OH⁻ + MgI fragmentation channel in DEA to gaseous MgI(OH); PBE0-D3(BJ)//ωB97X-D3(BJ) (remark: not checked against measurements); reaction threshold energy from thermochemistry at 0 K 2.76 eV
the gas-phase dissociative ionization e⁻ + CuCp(NMe3) → Cu(NMe3) + Cp⁺ + 2 e⁻; r2SCAN-D4//ωB97X-D3(BJ) (remark: not checked against measurements); reaction threshold energy from thermochemistry at 0 K 11.38 eV
gas-phase dissociative ionization e⁻ + ReO3(OMe) → ReO3⁺ + OCH3 + 2 e⁻; B2GP-PLYP-D3(BJ)//ωB97X-D3(BJ) (remark: not checked against measurements); reaction threshold energy from thermochemistry at 0 K 14.60 eV
gas-phase dissociative electron attachment e⁻ + BCl2(OMe) → BCl2⁻ + OCH3; ωB97M-V//ωB97X-D3(BJ) (remark: not checked against measurements); reaction threshold energy from thermochemistry at 0 K 4.43 eV
gas-phase dissociative electron attachment e⁻ + SiMe2(iBu) → SiMe(iBu)⁻ + CH3; CCSD(T)//ωB97X-D3(BJ) (remark: not checked against measurements); reaction threshold energy from thermochemistry at 0 K 2.09 eV
H⁻ + CHClBr⁺ ion-pair channel of gas-phase CH2ClBr under electron impact; B2GP-PLYP-D3(BJ)//ωB97X-D3(BJ) (remark: not checked against measurements); reaction threshold energy from thermochemistry at 0 K 11.63 eV
the gas-phase dissociative electron attachment e⁻ + AsH2(OtBu) → AsH(OtBu)⁻ + H; B2GP-PLYP-D3(BJ)//ωB97X-D3(BJ) (remark: not checked against measurements); reaction threshold energy from thermochemistry at 0 K 1.87 eV
gas-phase DEA pathway from GaH2(OH2) to H plus a GaH(OH2)⁻ ion consisting of weakly bound subunits; PBE0-D3(BJ)//ωB97X-D3(BJ) (remark: not checked against measurements); reaction threshold energy from thermochemistry at 0 K 1.39 eV
the gas-phase ion-pair formation e⁻ + GaCl(AsH3) → GaCl⁻ + AsH3⁺ + e⁻; PBE0-D3(BJ)//ωB97X-D3(BJ) (remark: not checked against measurements); reaction threshold energy from thermochemistry at 0 K 9.58 eV
process SnH2F(g) + e⁻ → SnH2(g) + F⁺(g) + 2e⁻; B2GP-PLYP-D3(BJ)//ωB97X-D3(BJ) (remark: not checked against measurements); reaction threshold energy from thermochemistry at 0 K 21.20 eV
reaction Nb(SH)3(g) + e⁻ → Nb(SH)2(g) + SH⁺(g) + 2e⁻; r2SCAN-D4//ωB97X-D3(BJ) (remark: not checked against measurements; the neutral has a lower form); reaction threshold energy from thermochemistry at 0 K 13.95 eV
reaction TaH2Cl2(g) + e⁻ → TaH2Cl⁺(g) + Cl(g) + 2e⁻; CCSD(T)//ωB97X-D3(BJ) (remark: not checked against measurements); reaction threshold energy from thermochemistry at 0 K 12.78 eV
electron-impact cracking of HfO(OH)2 gas to HfO(OH)⁺ + OH + 2e⁻; ωB97M-V//ωB97X-D3(BJ) (remark: not checked against measurements); reaction threshold energy from thermochemistry at 0 K 12.45 eV
gas-phase dissociative ionization e⁻ + ZnMe(OAc) → ZnMe + OAc⁺ (rearranged) + 2 e⁻; r2SCAN-D4//ωB97X-D3(BJ) (remark: not checked against measurements); reaction threshold energy from thermochemistry at 0 K 12.21 eV
gas-phase dissociative electron attachment e⁻ + ZnMe(vinyl) → ZnMe + C2H3⁻; CCSD(T)//ωB97X-D3(BJ) (remark: not checked against measurements); reaction threshold energy from thermochemistry at 0 K 2.93 eV
electron-attachment-induced C2H4 loss from gas-phase SiH2(C2H4) giving SiH2⁻; CCSD(T)//ωB97X-D3(BJ) (remark: not checked against measurements); reaction threshold energy from thermochemistry at 0 K 0.79 eV
the gas-phase ion-pair formation e⁻ + GaMeF → GaMe⁺ + F⁻ + e⁻; r2SCAN-D4//ωB97X-D3(BJ) (remark: not checked against measurements); reaction threshold energy from thermochemistry at 0 K 8.68 eV
process GeF2(NH2)2(g) + e⁻ → GeF(NH2)2(g) + F⁺(g) + 2e⁻; r2SCAN-D4//ωB97X-D3(BJ) (remark: not checked against measurements); reaction threshold energy from thermochemistry at 0 K 22.96 eV
electron-attachment-induced fragmentation of vapor-phase IrH(PF3)4 into Ir(PF3)4⁻ and neutral H; ωB97M-V//ωB97X-D3(BJ) (remark: not checked against measurements); reaction threshold energy from thermochemistry at 0 K -0.36 eV
electron-attachment-induced CO loss from gas-phase AlCl3(CO) giving AlCl3⁻; r2SCAN-D4//ωB97X-D3(BJ) (remark: not checked against measurements); reaction threshold energy from thermochemistry at 0 K -0.90 eV
the gas-phase dissociative electron attachment e⁻ + Bi(OMe)2 → Bi(OMe)⁻ + OCH3; CCSD(T)//ωB97X-D3(BJ) (remark: not checked against measurements); reaction threshold energy from thermochemistry at 0 K 0.97 eV
the gas-phase dissociative electron attachment e⁻ + LaFCl2 → LaFCl⁻ + Cl; CCSD(T)//ωB97X-D3(BJ) (remark: not checked against measurements); reaction threshold energy from thermochemistry at 0 K 3.98 eV
the gas-phase dissociative ionization e⁻ + Ni(CO)2(py) → Ni(CO)2⁺ + pyridine + 2 e⁻, py: pyridine; B2GP-PLYP-D3(BJ)//ωB97X-D3(BJ) (remark: not checked against measurements; the double hybrid and the other functionals disagree); reaction threshold energy from thermochemistry at 0 K 10.44 eV
dissociative electron attachment to gas-phase RuI(CO)3 yielding I⁻ and Ru(CO)3; r2SCAN-D4//ωB97X-D3(BJ) (remark: not checked against measurements); reaction threshold energy from thermochemistry at 0 K -0.53 eV